1. ordered Hf₀.₅Ti₀.₅N(100) surface (C2/m, No. 12), 13.9 Å thin film: DFT (LDA) density of states within about 0.2 eV of the Fermi level 0.448 states/eV per atom
2. Ba₂Ag₂AsSb (P6̄m2, No. 187): r2SCAN+D3(BJ)-ATM calculated band gap 0.15 eV
3. TlMnSbI6 (P312), (11-20) surface, 11.3 Å film: DFT-r2SCAN magnetic moment 0.56 μB per atom
4. In₇P₅Sb₂ (R3m, No. 160), neutral In-site vacancy (site 2 of 7), 42-atom simulation cell, with respect to the elemental phases: N12 (remark: doubtful: it includes the strain energy of another functional's geometry) formation energy 3.94 eV
5. vanadium aluminum selenide V₄AlSe₈ (F4̄3m, No. 216), substitutional Ti impurity at the vanadium site, 1 of 8 replaced: DFT-HSE06 (remark: doubtful: the cells may be in different spin or electronic states, so their differences needn't come from the stated change) density of states within about 0.4 eV of the Fermi level 0.015 states/eV per atom, net spin moment of the cell 13 μB, largest spin moment on one atom 1.917 μB
6. BaAgSbSe3 (P21/m), Pb substituting for Sb, 1 in 4: r2SCAN+SOC (remark: doubtful: it includes the strain energy of another functional's geometry) substitution energy -0.24 eV
7. Co2WGe2 (Fmmm): DFT-HSE06 bulk modulus 223 GPa
8. ordered SnS₁.₅Te₀.₅ (C2/m, No. 12), ultrathin sheet, 1L: rVV10 calculated band gap 0.50 eV